At the r2SCAN, harmonic level, strontium indate (P2_1/c, monoclinic) (element: O) shows a one-dimensional root-mean-square displacement of oxygen at 298 K from r2SCAN of 0.099 Å.